Computed values

PbO₂ (I4/m) by DFT-r2SCAN → modulus of elasticity in shear 16 GPa, Young's modulus (Y) 45 GPa
La₂O₂Te (I4/mmm) by r2SCAN+rVV10 → modulus of elasticity in shear 38 GPa, Young's modulus (Y) 99 GPa
Zn₇CuGe₈N₁₆ (P1) by DFT-r2SCAN → modulus of elasticity in shear 89 GPa, Young's modulus (Y) 229 GPa
Mn8Fe3H22 (P-43m) by DFT-r2SCAN → modulus of elasticity in shear 42 GPa, Young's modulus (Y) 107 GPa
AlNi₁₂Ti₃ (Im3̄m) by DFT-r2SCAN → modulus of elasticity in shear 99 GPa, Young's modulus (Y) 256 GPa
AlN (P4₂/mnm) by DFT-r2SCAN → modulus of elasticity in shear 109 GPa, Young's modulus (Y) 276 GPa [observed: AlN (P63mc): shear modulus 131 GPa; AlN (phase not stated): Young's modulus 320 GPa (298 K, sintered engineering ceramic, bending)]
Al₃Mg (P6₃/mmc) by DFT-r2SCAN → modulus of elasticity in shear 24 GPa, Young's modulus (Y) 64 GPa
PdHg₂Sb₂F₁₈ (P3̄) by r2SCAN+rVV10 → modulus of elasticity in shear 10 GPa, Young's modulus (Y) 26 GPa
LiMgScTeO6 (R3) by DFT-r2SCAN → modulus of elasticity in shear 69 GPa, Young's modulus (Y) 174 GPa
YLa₂O₄Br (P4/mmm) by DFT-r2SCAN → modulus of elasticity in shear 28 GPa, Young's modulus (Y) 72 GPa
alpha-LiAlO2 (R-3m) by DFT-r2SCAN → modulus of elasticity in shear 118 GPa, Young's modulus (Y) 284 GPa
SnGe₄Si (P4₂/n) by r2SCAN+rVV10 → modulus of elasticity in shear 42 GPa, Young's modulus (Y) 104 GPa